Simulation summary

Formula	Space group	Case	Theory	Remark	ΔH relative to P42/mnm [meV per atom]
C1 Se2	P4_2/mnm	at a pressure of 4 GPa, P41212 starting geometry	SCAN	doubtful: it includes the strain energy of another functional's geometry	-1.22